In3P2As in C2/m was studied in PBEsol, where its hole mass (harmonic mean over directions) equals 0.079 m_e, its shear modulus (Hill average) equals 28.97 GPa, its Young's modulus (Hill average) equals 74.20 GPa, its Poisson's ratio (Hill average) equals 0.281 and its Vickers hardness (empirical estimate) equals 4.375 GPa. Within r2SCAN, tetragonal MgZn<sub>2</sub>S<sub>2</sub>Se in I-4m2 (+0.75% shear deformation between [110] and [001]) is found to have an energy relative to the unstrained cell of 0.128 meV/atom and a shear stress of 0.273 GPa. GaAlIn2As4 in P2/m was studied in HSE06 (remark: doubtful: the cell and its end members may not have kept one structure), where its energy of mixing from GaAl3As4 and GaIn3As4 in the P2/m structure equals 22.63 meV/atom. hexagonal TiVInC in P6<sub>3</sub>mc was studied in PBEsol, where its lowest optical phonon at the zone centre (negative if imaginary) equals 67.52 cm⁻¹, its resistivity from phonons at 300 K (in the basal plane) equals 38.48 μΩ cm, its resistivity from phonons at 300 K (along c) equals 43.12 μΩ cm, its electron-phonon coupling constant λ equals 0.362 and its electrons' mean free path at 300 K equals 10.59 nm.